| Crystal | Space group | System | Theory | Electron affinity [eV] |
|---|---|---|---|---|
| orthorhombic ordered Hf$_{0.5}$Ti$_{0.5}$O$_{2}$ | Pmn2$_{1}$, orthorhombic | (100) surface plane, 3.9 Å film | PBEsol+U | 2.98 |
| PbSnSe2 | R-3m | (11-20) surface, 17.3 Å film | GGA-PBE | 3.92 |
| Bi2Sb4Se6Te3 | - | sheet | revTPSS | 4.81 |
| rhombohedral ordered In$_{0.5}$Ga$_{0.5}$P$_{0.5}$Sb$_{0.5}$ | R3m, rhombohedral | (11-20) surface plane, 4.2 Å film | GGA-PBEsol | 3.74 |
| trigonal magnesium tin nitride | P3m1, trigonal | (11-20) surface plane, 8.6 Å film | vdW-DF2 | 5.01 |
| MgZnS2 | R3m | (11-20) surface, 3.9 Å film | GGA-PBE | 3.21 |
| orthorhombic Na$_{3}$Ag$_{2}$Cl$_{5}$ | Immm, orthorhombic | (010) surface plane, 11.0 Å film | r²SCAN | 2.77 |
| monoclinic ordered GeS$_{0.5}$Se$_{0.5}$ | P2$_{1}$/m, monoclinic | nanosheet, 1 layer | vdW-DF-cx | 3.37 |